Q: What does r2SCAN+rVV10 give for the cubic ZnTe (110)/tetragonal CdZnTe₂ (100) [zincblende (110)] heterojunction, lattice match 4 (remark: this method missed its lab check)?
A: The VBO (ZnTe − CdZnTe₂) is -0.28 eV and the CBO (ZnTe − CdZnTe₂) is 0.18 eV.

Task: estimate the r2SCAN+rVV10 with HSE06 band edges result for the cubic ZrO₂ (111)/orthorhombic SrGd₂O₄ (100) heterojunction (remark: 4f levels left out).
Answer: VBO (ZrO₂ − SrGd₂O₄) -1.36 eV and CBO (ZrO₂ − SrGd₂O₄) -1.45 eV

Q: What does r2SCAN+rVV10 with HSE06 band edges give for the monoclinic Li₃TaO₄ (001)/cubic SrF₂ (110) heterojunction?
A: The VBO (Li₃TaO₄ − SrF₂) is 2.50 eV and the CBO (Li₃TaO₄ − SrF₂) is -0.41 eV.

Q: What does r2SCAN+rVV10 with HSE06 band edges give for the orthorhombic GeS (100)/hexagonal Al₅C₃N (0001) heterojunction?
A: The VBO (GeS − Al₅C₃N) is -0.16 eV and the CBO (GeS − Al₅C₃N) is -0.77 eV.

Q: What does r2SCAN+rVV10 with HSE06 band edges give for R-3m KLaS2(10-14) on I-42d CdSnAs2(110)?
A: The VBO (KLaS₂ − CdSnAs₂) is -1.91 eV and the CBO (KLaS₂ − CdSnAs₂) is 1.35 eV.

Q: What does r2SCAN+rVV10 with HSE06 band edges give for the orthorhombic PdF₄ (110)/rhombohedral CrBr₃ (0001) heterojunction?
A: The VBO (PdF₄ − CrBr₃) is -1.13 eV and the CBO (PdF₄ − CrBr₃) is -1.18 eV.

Q: What does r2SCAN+rVV10 with HSE06 band edges give for Fm-3m RbH(100) on Fm-3m K2Te(111)?
A: The VBO (RbH − K₂Te) is -0.38 eV and the CBO (RbH − K₂Te) is 0.74 eV.

Task: estimate the r2SCAN+rVV10 with dielectric-dependent hybrid r2SCAN band edges result for the tetragonal MgGeAs₂ (110)/tetragonal ZnGeAs₂ (110) heterojunction (remark: not checked against measurements).
Answer: VBO (MgGeAs₂ − ZnGeAs₂) -0.43 eV and CBO (MgGeAs₂ − ZnGeAs₂) 0.28 eV

Q: What does r2SCAN+rVV10 with HSE06 band edges give for the orthorhombic Sb₂Se₃ (100)/tetragonal ZnSnAs₂ (110) heterojunction?
A: The VBO (Sb₂Se₃ − ZnSnAs₂) is -0.73 eV and the CBO (Sb₂Se₃ − ZnSnAs₂) is -0.03 eV.

Task: estimate the r2SCAN+rVV10 with HSE06 band edges result for the cubic MnS (100)/tetragonal BaSe₃ (001) heterojunction.
Answer: VBO (MnS − BaSe₃) 1.20 eV and CBO (MnS − BaSe₃) 2.17 eV

Task: estimate the r2SCAN+rVV10 with HSE06 band edges result for the cubic RbH (100)/rhombohedral LaCuO₂ (011̄2) heterojunction.
Answer: VBO (RbH − LaCuO₂) 0.13 eV and CBO (RbH − LaCuO₂) 0.21 eV

Task: estimate the r2SCAN+rVV10 with dielectric-dependent hybrid r2SCAN band edges result for F-43m BeTe(110) on P-4m2 Si3Ge(112) [diamond structure (110)] (remark: not checked against measurements).
Answer: VBO (BeTe − Si₃Ge) -0.75 eV and CBO (BeTe − Si₃Ge) 1.17 eV